r2SCAN+rVV10 predicts that an N atom (bonded to 2 C and Zr) of intact adsorbed ZrCp(NMe2)3 on Ru(0001) (clean surface) (surface coverage 0.99 nm⁻²) (remark: partly dissociated, with a bond stretched by over 18%) has a shortest N-C bond distance of 1.44 Å, a longest N–C bond of 1.45 Å, a N–Zr bond length of 2.13 Å and a vertical distance above the highest heavy atom of the adsorbate-free surface of 4.5 Å.

r2SCAN on r2SCAN+rVV10 geometries predicts that a freestanding (210)-oriented antipolar Pbca Hf₀.₅Zr₀.₅O₂ thin film with a thickness of 8 cation layers (3 H₂O adsorbed on each side of the slab per 73 Å² cell, Hf and Zr on alternating planes, indexed to a 10.0 × 5.2 × 5.1 Å bulk cell) (remark: the same calculation in r2SCAN+rVV10 missed its lab check) has a surface formation energy (mean of both faces, relative to the crystal and free H2O at 0 K) of 0.49 J/m^2 and a total-energy change on adsorption per H₂O added to the pristine slab (negative if stabilizing) of -1.872 eV.

harmonic transition-state theory on r2SCAN+rVV10//rev-vdW-DF2 gives the reaction MoO2(acac)2* → MoO2(acac)* + acac* on Mo(110) precovered with 14.3 Al per nm² (1.75 nm² cell, acac: acetylacetonate) (remark: the same calculation in rev-vdW-DF2 missed its lab check on clean surfaces' barriers; the barrier may be too high, as the path starts above the reactants' lowest state; a lower path, on which other bonds change too, may exist; only an estimate, as no saddle converged; may be too fast, as any rise to the separated fragments isn't counted; further bonds break past the saddle) a log10 of the rate constant of the forward reaction in s⁻¹ at 200 °C of -5.2, a log10 of the rate constant of the forward reaction in s⁻¹ at 300 °C of -1.8, a log10 of the rate constant of the forward reaction in s⁻¹ at 400 °C of 0.5 and a log10 of the fraction of gas-phase collisions with the surface that lead to reaction at 300 °C of 0.0.

r2SCAN gives MgZnO2 (Pmc21) with Ge on 6.25% of the Zn sites (1.3×10²¹ cm⁻³) (ordered alloy, periodic array of neutral dopants, at the undoped r2SCAN lattice, site symmetry m, no spin-orbit coupling) (remark: not checked against measurements; another form is close in energy, and other methods may prefer it) a ΔE on doping of the lowest split VBM level of -0.231 eV, a lowest-sublevel spectral weight of the split valence band edge Ev of 13 %, a doping shift ΔEv of the second-lowest-energy component of the split VB edge of 0.049 eV and a spectral weight of the second-lowest sublevel of the split valence band edge of 67 %.

PBEsol predicts that Nb cluster with 5 atoms on a free-standing MoS₂ single layer containing V_S at one in 16 top S sites (prior to any reaction with the substrate) (remark: the same calculation in r2SCAN+rVV10 missed its lab check; rests on an intact structure that is metastable against reacting with the surface; the flat form isn't level) has a total energy difference, heaped or upright configuration minus flat-lying configuration of -0.44 eV.

harmonic transition-state theory on r2SCAN+rVV10//rev-vdW-DF2 predicts that RuCl(CO)₃* + AlH₃Cl* -> RuHCl(CO)₃* + AlH₂Cl* on Al/Ru-terminated RuAl (110) (remark: the same calculation in rev-vdW-DF2 missed its lab check on barriers; the slab's lower magnetic state isn't used; further bonds break past the saddle) has a log10 of the forward rate constant in site⁻¹ s⁻¹ at 200 °C and unit coverages of 3.7, a log10 of the forward rate constant in site⁻¹ s⁻¹ at 300 °C and unit coverages of 5.6, a log10 of the forward rate constant in site⁻¹ s⁻¹ at 400 °C and unit coverages of 6.8 and a log10 of the reverse rate coefficient in s⁻¹ per surface site at 300 °C, for unit coverages of the reacting species of 1.1.

r2SCAN with HSE06 band edges gives Pdᵢ in ordered Ga₀.₂₅Al₀.₇₅P (P-43m) (chemically ordered alloy) (remark: a lower state may be missing; a further charge may be stable) a lowest thermodynamically stable charge state of 0.00 e.

rev-vdW-DF2 gives NiCp(NO) adsorbed on Al/Ni-terminated NiAl(110) precovered with 6.4 CH3 per nm² (supercell area of 0.94 nm²) a q_Bader(ads) of -1.68 e, a Δφ on adsorption of 0.18 eV and a highest harmonic wavenumber of the adsorbate of 3160 cm⁻¹.

RPBE on r2SCAN geometries gives solute Li atoms in Hf (P6₃/mmc) (remark: the same calculation in r2SCAN missed its lab check on differences between solutes) an equilibrium vacancy-mechanism diffusion activation energy Q, measured from its lowest-energy site of 3.10 eV.

PBEsol gives the band of the Si-O stretch of OH bonded to Si (mixed with the motion of the slab's own bonds; bend of OH bonded to Ge; 6 modes per cell) at the reacting site before the step Ge-O-H* + HfCl4 → Ge-O-HfCl3* + HCl (earlier: GeCl4 binds at O-H and loses Cl as HCl, then H2O replaces the grafted group's Cl with OH, releasing HCl (three times)) on (101) surface of α-cristobalite SiO₂ with 4.9 Q³ silanols/nm² (1.6 nm² surface cell) (remark: such values missed their lab check in r2SCAN+rVV10) an ω_harm (intensity-weighted mean) of 907 cm⁻¹.

HSE06 ΔSCF on r2SCAN+rVV10 geometries gives a C atom (bonded to 2 H, C and Al, and to Ga of the surface) of intact adsorbed AlEt3 on bare GaAs(110) surface (surface coverage 0.74 nm⁻²) (remark: not checked against measurements; partly dissociated, with a bond stretched by over 18%) a C 1s binding energy minus that of C with bonds to 2 H, C and Al in triethylaluminium vapour of -0.32 eV.

r2SCAN on HSE06 geometries predicts that Cr_Zr in monoclinic ZrO₂ (charge -1, spin 3/2, about C1 symmetry, nucleus: O with 1 Cr at 1.94 Å and 2 Zr at 2.05 to 2.07 Å, 1.94 Å from the atom with the most spin) has a quadrupolar coupling constant χ of oxygen-17 of -1.93 MHz and a spin density integrated over the atom's Voronoi cell of 0.013 electrons.

ωB97M-V//r2SCAN+rVV10 gives the ligand transfer F* + Ga(CH3)3 → CH3* + GaF(CH3)2, which hands CH3 to a top Zr atom (originally bonded to 6 F) on β-ZrF₄(-111) surface (1.80 nm² supercell) (remark: r2SCAN+rVV10 missed its lab check on barriers; a higher saddle may lie on the way; a lower path may exist; a more strongly bound state lies off this path) an overall barrier including desorption (largest rise from any state to a later one) of 1.74 eV.

r2SCAN+rVV10 predicts that initially bare amorphous InGaZnO4, after adsorbing 3.4 HCl per nm² (1.16 nm² cell) (remark: a rebuilt layer, which a real surface needn't reach; one patch of a glass that a learned potential made) has a number of back bonds broken in the simulation cell of 4.

r2SCAN predicts that GaN (P63mc) at a doping level of 1.2×10²¹ cm⁻³ (2.78% substitution of Ga by Hf) (periodic dopants in the neutral charge state, lattice vectors of the r2SCAN-relaxed undoped host, spin-orbit effects omitted) (remark: the same calculation in HSE06 missed its lab check) has a calculated energy gap change of the dopant-free host with an equal number of excess electrons in a homogeneous neutralizing background of -0.023 eV, a blue shift of the absorption edge of the undoped host at the same electron concentration in jellium of 1.509 eV, an optical mass of the pristine host at the same free-electron density with compensating jellium of 0.462 mₑ and an unscreened Drude plasma energy with the dopants replaced by jellium at the same free-electron density of 1.91 eV.

rev-vdW-DF2 gives the reaction H2* → 2 H* on Al-terminated Al3Ta(110) precovered with 21.5 H per nm² (supercell area of 1.4 nm²) (remark: the barrier may be too high, as the path starts above the reactants' lowest state; the layer rearranges into a higher form than its reference, and a lower one may exist; the layer is metastable) a transition-state H–H bond length for the bond being broken of 1.06 Å, a ν‡ (magnitude of the imaginary frequency, fixed slab) of 1063 cm⁻¹, a Q_ads^TS (Bader, net) of -0.71 e and a ZPE correction to the forward barrier of -0.01 eV.

binary-encounter-Bethe (BEB) theory on G0W0 levels//ωB97X-D3(BJ) gives gaseous ZnCp2 (name: bis(cyclopentadienyl)zinc) (remark: not checked against measurements) a total ionisation cross section σ_ion for 8 eV electrons of 0.0357 Å², a total ionisation cross section σ_ion for 10 eV electrons of 1.10 Å², a total ionisation cross section σ_ion for 12 eV electrons of 2.52 Å², a total ionisation cross section σ_ion for 15 eV electrons of 5.45 Å², a total ionisation cross section σ_ion for 20 eV electrons of 10.8 Å² and a total ionisation cross section σ_ion for 30 eV electrons of 18.7 Å².

r2SCAN gives the bound P–vacancy pair, with the vacancy on the Si site, in titanium silicide TiSi (Pnma) (P with 2 Si and 7 Ti neighbors) a shortest phosphorus-silicon distance of 2.42 Å, a shortest phosphorus-titanium distance of 2.52 Å and a distance from P to the nearest ideal Si lattice site (vacant) of 0.01 Å.

r2SCAN+rVV10 predicts that an N atom (bonded to 2 C and Sn; one of 2 alike) of intact adsorbed Sn(NMe2)4 on W(110) (clean surface) (surface coverage 0.88 nm⁻²) (remark: at best metastable, as a reacted form is lower) has a shortest N-C bond distance of 1.44 Å, a longest N–C bond of 1.45 Å, a N–Sn bond length of 2.07 Å and a vertical distance above the highest heavy atom of the adsorbate-free surface of 4.0 Å.

RPBE//rev-vdW-DF2 gives the reaction Ir(EtCp)(chd)* → Ir(chd)* + (EtCp)* on Ir(111) precovered with 5.0 O per nm² (1.61 nm² cell, chd: 1,3-cyclohexadiene) (remark: any barrier to entering the layer is left out; DFT didn't follow the whole path) a transition-state energy relative to the gas-phase reactant of 2.07 eV.

r2SCAN+rVV10//rev-vdW-DF2 predicts that the reaction Cu(dmap)2* → Cu(CH3N(CH3)CH2C(CH3)O)(dmap)* + H* on Al/Cu-terminated η2-CuAl(001) (axes b < c < a) (dmap: 1-dimethylamino-2-propoxide) (remark: this method puts whole depositions too far uphill) has a surface reaction energy ΔE, each adsorbate in its own cell of 0.83 eV.

PBEsol with a finer k-mesh on r2SCAN+rVV10 geometries predicts that a shorted thin-film capacitor of wurtzite-structured Al₀.₆₇Sc₀.₃₃N(0001) with Ti-terminated TiN(111) as top and bottom electrodes (8 cation planes thick, ordered alloy with zigzag chains of the rarer cation, rock-salt TiN strained to fit the film, single domain, with Al in place of the metal of the electrode's first plane at its top interface, at the top electrode) (remark: the same calculation in r2SCAN+rVV10 missed its lab check; the electrode is strained by up to 5.6%; an interface reacted; includes any change in the interface's bonding) has an n-type Schottky barrier for P away from the electrode relative to P toward it of -0.96 eV.

RPBE on r2SCAN geometries gives vacancy-mediated potassium diffusion in intermetallic Mo₃Al (Pm-3n) (substitutional on the Mo site, paired with a Mo vacancy, chemical potentials limited by the elemental phases or spontaneous vacancy formation, competing compounds neglected) (remark: the same calculation in r2SCAN missed its lab check; diffusion in real samples may be far faster) an activation energy of diffusion with equilibrium vacancies, Mo-rich of 4.97 eV and an activation energy of diffusion with equilibrium vacancies, Al-rich of 4.67 eV.

r2SCAN+rVV10 gives a Si3≡Si• dangling bond near the Al₂O₃/Si(001) interface (0.5 Å into the Si from interface 2, the lower (001) face of Si against Al2O3, total charge 0, reaction: Si• + NH3 → Si-NH2 + H) (remark: one path at one site in one model; the bonds that change differ from those named; not checked against measurements) a TS energy referenced to the separated reactants, neutral dangling bond and gas-phase NH₃ of 0.28 eV.

r2SCAN+rVV10 + harmonic transition-state theory on rescaled r2SCAN geometries and vibrations predicts that P migration by the interstitial mechanism in CoAl (Pm-3m) (remark: not checked against measurements; run without spin, though r2SCAN would give the crystal moments; the small cell strains the interstitial, raising its energy; the small cell strains the saddle, raising its energy; most of the impurity would be trapped at vacancies, so a measured diffusivity would be lower) has a base-10 logarithm of the diffusivity D (m²/s) at 100 °C of -9.7, a base-10 logarithm of the diffusivity D (m²/s) at 400 °C of -8.7, a base-10 logarithm of the diffusivity D (m²/s) at 800 °C of -8.2, an Arrhenius activation energy Ea of diffusion at 400 °C of 0.17 eV and a log₁₀ of the diffusivity prefactor in m²/s at 400 °C of -7.4.

harmonic transition-state theory on RPBE//rev-vdW-DF2 gives H transfer to the surface (Si₃H₈* → SiH₃SiHSiH₃* + H*) on the Si-terminated Mo₃Si(110) slab with a preadsorbed Br layer of 7.4 atoms nm⁻² (supercell area of 1.35 nm²) (remark: it may split as it lands; the saddle has no imaginary mode on a rigid slab; the reactant is unbound in this method, so this means little) a log10 of the rate constant of the forward reaction in s⁻¹ at 200 °C of -14.0, a log10 of the rate constant of the forward reaction in s⁻¹ at 300 °C of -9.9 and a log10 of the rate constant of the forward reaction in s⁻¹ at 400 °C of -7.0.

DD-RSH-CAM predicts that Gd_B in zinc-blende BN has a closest gadolinium–nitrogen distance, charge state +2 of 1.99 Å, a distance of the Gd atom from the lattice site, charge +2 of 0.23 Å, a closest gadolinium–nitrogen distance, charge state +1 of 1.97 Å, a distance of the Gd atom from the lattice site, charge +1 of 0.18 Å, a closest gadolinium–nitrogen distance, charge state 0 of 1.98 Å and a distance of the Gd atom from the lattice site, charge 0 of 0.03 Å.

HSE06 on r2SCAN geometries gives an O atom (bonded to 3 In at 2.00 to 2.14 Å) in a-In–Ga–Zn–O with cation ratio In:Ga:Zn = 3:2:1 (melt-quench model no. 6, without defects) (remark: such values missed their lab check; a learned potential made the glass) an oxygen-17 quadrupolar coupling C_Q of 3.83 MHz.

r2SCAN on HSE06 geometries gives the Fe_Ga-Sn_Ga associate in beta-Ga₂O₃ (C2/m) (charge +1, spin 5/2, on the Ga site with 6 O at a mean 2.00 Å and the Ga site with 6 O at a mean 2.00 Å, about C1 symmetry, nucleus: O with 2 Ga at 1.84 Å and 1 Fe at 1.93 Å, 1.93 Å from the atom with the most spin) (remark: in a test radical the isotropic part was over 25% off the all-electron value) an isotropic hyperfine interaction with the oxygen-17 nucleus of -18.8 MHz and an electron–nuclear dipolar coupling constant T for ¹⁷O (A∥ = A_iso + 2T) of -1.87 MHz.

r2SCAN gives the Si_Ga-Hᵢ associate in gallium phosphide GaP (charge 0, C3v symmetry, local vibrational mode: the 4th highest of 4, mostly of atoms other than the defect's H and Si, in a phonon gap) a fractional contribution to the mode kinetic energy from a P neighbour 2.62 Å away from the Si of the defect of 0.64, a modal KE fraction (nearby Ga, maximum of 3 values) of 0.08, a fractional contribution of a nearby gallium atom to the kinetic energy of the mode (2nd highest of 3 such contributions) of 0.08 and a fraction of the mode's kinetic energy on a nearby Ga atom (3rd largest contribution among 3 such atoms) of 0.08.

r2SCAN gives the B_Ge-S_Ge associate in Ge (at the measured lattice, charge +1, C3v symmetry, local vibrational mode: the 2nd highest of 2) a Δω_harm (¹¹B→¹⁰B at defect B) of 13.0 cm⁻¹ and a harmonic isotope shift for ³²S → ³⁴S at the S atom of the defect of -0.2 cm⁻¹.

r2SCAN gives a Zn atom (bonded to 4 O; 3.47 Å from the defect) at an O vacancy holding one H (charge +1; as H on metal; the missing O was bonded to 4 Zn; nearest metals Zn at 1.9 Å, Zn at 1.9 Å, Zn at 2.0 Å, Zn at 2.5 Å and Zn at 3.5 Å) in In-Zn-O in the amorphous phase (In:Zn at. ratio 1:2) (remark: such values missed their lab check; a learned potential made the glass) a ⁶⁷Zn C_Q of -22.5 MHz and a quadrupole asymmetry parameter η of 0.35.